At the optPBE-vdW level, Ba4CuZn (space group P4/mmm) shows a V/N of 41.6 Å³ per atom.

According to r2SCAN+rVV10, HfTi4S10 (space group C2/m) (-1.6% biaxial strain in the (001) plane) has a longest center-to-vertex distance in the S coordination polyhedron of 2.530 Å and a perpendicular strain ε_⊥ along the (001) normal of 1.459 %.

At the SCAN level, Cu2Ge (space group Fm-3m) shows a V/N of 14.6 Å³ per atom.

According to DFT-PBEsol, Zr3Ti3Ge2Sb (space group P-62m) has a ΔE_f of -0.75 eV per atom.

According to DFT-PBEsol, TiCo2Al3 (space group P4/mmm) has a product of resistivity and electron mean free path in the ab plane of 13.87 10⁻¹⁶ Ω m², a bulk resistivity × MFP, c direction of 15.82 10⁻¹⁶ Ω m², a Voigt-Reuss-Hill Poisson ratio ν_VRH of 0.239, a polycrystalline longitudinal elastic wave velocity v_l of 7.391 km s⁻¹, a polycrystalline shear wave velocity of 4.330 km s⁻¹ and a Debye temperature Θ_D from the average sound velocity of 612.2 K.

According to DFT (r2SCAN), Zr4GaSnN2 (space group P-6m2) has a lattice constant a of 3.281 Å, a lattice constant c of 14.31 Å, a density of 7.233 g cm⁻³ and a mean nearest-neighbour distance of 2.453 Å.

According to r2SCAN+D3(BJ), cesium tellurate (space group I4/mmm) has a hole effective mass (harmonic mean over directions) of 1.705 m0.

According to rVV10, GaSeBr (space group P2_1/m) has a m_e* of 0.32 m0.